Calculated properties

Q: What does r²SCAN give for the (110) surface of ThPdSi in I41md?
A: The work function is 3.7 eV.

Q: What does r²SCAN give for RbW2O6(10-11) surface in R3m, No. 160?
A: The surface energy σ is 0.7 J/m².

Task: estimate the r²SCAN result for L21 MgNi2Sn.
Answer: magnetization M 0.0 Bohr magnetons per atom

Task: estimate the HSE06 result for SiTeS in C2/m, No. 12.
Answer: formation energy -0.4 eV per atom

Q: What does evGW0 from r2SCAN give for chalcopyrite MgSnP2?
A: The minimum vertical QP gap in eigenvalue-only self-consistent GW with fixed W (evGW0) is 2.38 eV.

Task: estimate the GGA-PBEsol result for antiperovskite La3AlN.
Answer: G-modulus 45 GPa and elastic modulus (E) 112 GPa

Task: estimate the r²SCAN result for Sc4V23PtGe24(110) surface in C2, No. 5.
Answer: surface energy σ 1.8 J/m²

Q: What does r²SCAN give for Cu11Ag9 in Cm, No. 8?
A: The volumetric mass density is 9.81 g/cm^3, the decomposition energy (negative if stable) is 104 meV/atom, the E_coh per atom is 3.33 eV per atom and the DOS(E_F) is 0.27 per eV per atom.